Calculations on ScTi2N (space group Cmmm) with isotropic Eliashberg theory in r2SCAN yield a T_c (iso. Eliashberg, r2SCAN) of 0.5 K.
With isotropic Eliashberg theory in r2SCAN, we obtain for CoPdAs (space group P-62m) a T_c (iso. Eliashberg, r2SCAN) of 0.0 K.
Calculations on La3Pd7Ge4 (space group C2/m) with isotropic Eliashberg theory in r2SCAN yield a T_c (iso. Eliashberg, r2SCAN) of 0.9 K.
Calculations on L12 ScRh3 with isotropic Eliashberg theory in r2SCAN yield a T_c (iso. Eliashberg, r2SCAN) of 0.6 K.
Calculations on alpha-molybdenum monoboride with isotropic Eliashberg theory in r2SCAN yield a T_c (iso. Eliashberg, r2SCAN) of 0.7 K.
Experimentally, Pd5Te (phase not stated) has a superconducting temperature of 0.4 K. Calculations on Pd5Te (space group C2/m) with isotropic Eliashberg theory in r2SCAN yield a T_c (iso. Eliashberg, r2SCAN) of 0.0 K.
As measured, Mo3C2 (hexagonal, P63/mmc) has a superconducting temperature of 8 K. Calculations on Mo3C2 (space group R-3c) with isotropic Eliashberg theory in r2SCAN yield a T_c (iso. Eliashberg, r2SCAN) of 25.3 K.
With isotropic Eliashberg theory in r2SCAN, we obtain for Nb2Mn (space group I4/mmm) a T_c (iso. Eliashberg, r2SCAN) of 0.0 K.